Calculated properties

[r2SCAN+rVV10] SrPbTi2O6 [C2/m, #12], Vac(Ti)⁰ defect (site 2 of 2), 40-atom cell, from the pure elements: E_form = 11.85 eV
[PBEsol] ZrTiTa2Si8 [Amm2], neutral H interstitial, 36-atom cell, from the pure elements (remark: doubtful: it relaxed to a cell whose proportions differ from the given one's by over 8%): E_form = 1.10 eV